According to r²SCAN, of the electrons alone, at long wavelengths, UO2(SO4) (#91) has a refr. index of 1.591 and a Δn of 0.018.